First-principles data

Cd2SeTe [P3m1], (11-20) surface, 6.8 Å film by PBE0@PBE → ionization energy 6.49 eV